First-principles data

| Compound | Space group | Case | Functional | N(E) within ~0.4 eV of EF [states/eV per atom] |
|---|---|---|---|---|
| Hf2Ga2Al | Fdd2 | - | DFT-r2SCAN | 0.452 |
| tetragonal Co2ZrSi2 | I4/mmm | - | DFT-r2SCAN | 0.491 |
| HfCu2Al | P63/mmc | neutral Cu vacancy, 32-atom cell | DFT-HSE06 | 0.308 |
| monoclinic Au2GaTe3 | Cc | - | mBEEF | 0.375 |